r2SCAN+SOC gives Ta3AlC2 (P63/mmc) (remark: not checked against measurements) a G/A (ballistic) across (0001) of 0.0585 ×10¹⁵ S/m², a G/A (ballistic) across (101̄0) of 0.0659 ×10¹⁵ S/m², a G/A (ballistic) across (112̄0) of 0.0660 ×10¹⁵ S/m², a G/A (ballistic) across (101̄1) of 0.0658 ×10¹⁵ S/m² and a ballistic conductance per area, mean over all planes of 0.0640 ×10¹⁵ S/m².
DFT (r2SCAN) predicts that ZrPtGe (Pnma) (r2SCAN structure, axes b < a < c) (remark: its Fermi surface is small, so slight doping could change this greatly) has a G/A (ballistic) across (001) of 0.0393 ×10¹⁵ S/m², a G/A (ballistic) across (100) of 0.0356 ×10¹⁵ S/m², a G/A (ballistic) across (010) of 0.0511 ×10¹⁵ S/m², a G/A (ballistic) across (110) of 0.0485 ×10¹⁵ S/m², a G/A (ballistic) across (101) of 0.0385 ×10¹⁵ S/m² and a G/A (ballistic) across (011) of 0.0489 ×10¹⁵ S/m².
hybrid DFT (HSE06) gives TiIrGe (Pnma) (r2SCAN structure, axes b < a < c) a G/A (ballistic) across (001) of 0.510 ×10¹⁵ S/m², a G/A (ballistic) across (100) of 0.358 ×10¹⁵ S/m², a G/A (ballistic) across (010) of 0.423 ×10¹⁵ S/m², a G/A (ballistic) across (110) of 0.395 ×10¹⁵ S/m², a G/A (ballistic) across (101) of 0.447 ×10¹⁵ S/m² and a G/A (ballistic) across (011) of 0.464 ×10¹⁵ S/m².
hybrid DFT (HSE06) gives orthorhombic TaPt₂ (Cmcm) (r2SCAN structure, axes c < b < a) a G/A (ballistic) across (111) of 0.452 ×10¹⁵ S/m².
LAK predicts that CaNiGeH (P4/nmm) (r2SCAN structure) has a G/A (ballistic) across (001) of 0.0668 ×10¹⁵ S/m², a G/A (ballistic) across (100) of 0.612 ×10¹⁵ S/m², a G/A (ballistic) across (110) of 0.590 ×10¹⁵ S/m², a G/A (ballistic) across (101) of 0.556 ×10¹⁵ S/m² and a G/A (ballistic) across (111) of 0.562 ×10¹⁵ S/m².
DFT (PBEsol) predicts that cubic Cs₂AgAuCl₆ (Fm3̄m) (r2SCAN structure) (remark: without dispersion, so weakly bound layers or chains may lie too far apart) has a G/A (ballistic) across (001) of 0.177 ×10¹⁵ S/m², a G/A (ballistic) across (110) of 0.204 ×10¹⁵ S/m² and a G/A (ballistic) across (111) of 0.208 ×10¹⁵ S/m².
r2SCAN+SOC gives Ni3Sn2 (Pnma) (r2SCAN structure, axes b < a < c) a G/A (ballistic) across (111) of 0.503 ×10¹⁵ S/m².
LAK predicts that rhombohedral La₂Zn₁₇ (R3̄m) (r2SCAN structure) has a G/A (ballistic) across (0001) of 0.355 ×10¹⁵ S/m², a G/A (ballistic) across (101̄0) of 0.343 ×10¹⁵ S/m², a G/A (ballistic) across (112̄0) of 0.337 ×10¹⁵ S/m² and a G/A (ballistic) across (101̄1) of 0.346 ×10¹⁵ S/m².
r2SCAN+SOC gives orthorhombic Ba₂Cu₃P₄ (Ibam) (r2SCAN structure, axes c < a < b) a G/A (ballistic) across (111) of 0.266 ×10¹⁵ S/m².
DFT (r2SCAN) predicts that cubic AuIn₂ (Fm3̄m) (remark: not checked against measurements) has a G/A (ballistic) across (001) of 0.666 ×10¹⁵ S/m², a G/A (ballistic) across (110) of 0.667 ×10¹⁵ S/m², a G/A (ballistic) across (111) of 0.691 ×10¹⁵ S/m² and a ballistic conductance per area, mean over all planes of 0.675 ×10¹⁵ S/m².
LAK predicts that hexagonal ZrIrSn (P6̄2m) (r2SCAN structure) has a G/A (ballistic) across (0001) of 0.359 ×10¹⁵ S/m², a G/A (ballistic) across (101̄0) of 0.0394 ×10¹⁵ S/m², a G/A (ballistic) across (112̄0) of 0.0396 ×10¹⁵ S/m² and a G/A (ballistic) across (101̄1) of 0.310 ×10¹⁵ S/m².
LAK predicts that tetragonal Cu₂Sb (dicopper antimonide) (P4/nmm) (r2SCAN structure) has a G/A (ballistic) across (001) of 0.544 ×10¹⁵ S/m², a G/A (ballistic) across (100) of 0.691 ×10¹⁵ S/m², a G/A (ballistic) across (110) of 0.679 ×10¹⁵ S/m², a G/A (ballistic) across (101) of 0.642 ×10¹⁵ S/m² and a G/A (ballistic) across (111) of 0.649 ×10¹⁵ S/m².
LAK predicts that hexagonal CaPt₅ (P6/mmm) (remark: not checked against measurements) has a G/A (ballistic) across (0001) of 0.718 ×10¹⁵ S/m², a G/A (ballistic) across (101̄0) of 0.507 ×10¹⁵ S/m², a G/A (ballistic) across (112̄0) of 0.519 ×10¹⁵ S/m², a G/A (ballistic) across (101̄1) of 0.700 ×10¹⁵ S/m² and a ballistic conductance per area, mean over all planes of 0.636 ×10¹⁵ S/m².
r2SCAN+SOC gives rock-salt SnP (Fm-3m) (r2SCAN structure) a G/A (ballistic) across (001) of 0.727 ×10¹⁵ S/m², a G/A (ballistic) across (110) of 0.831 ×10¹⁵ S/m² and a G/A (ballistic) across (111) of 0.876 ×10¹⁵ S/m².
DFT (PBEsol) predicts that Heusler Cu₂ScAl (r2SCAN structure) has a G/A (ballistic) across (001) of 0.583 ×10¹⁵ S/m², a G/A (ballistic) across (110) of 0.607 ×10¹⁵ S/m² and a G/A (ballistic) across (111) of 0.649 ×10¹⁵ S/m².
LAK predicts that hexagonal Zr₅AgPb₃ (P6₃/mcm) (r2SCAN structure) has a G/A (ballistic) across (0001) of 0.506 ×10¹⁵ S/m², a G/A (ballistic) across (101̄0) of 0.213 ×10¹⁵ S/m², a G/A (ballistic) across (112̄0) of 0.215 ×10¹⁵ S/m² and a G/A (ballistic) across (101̄1) of 0.419 ×10¹⁵ S/m².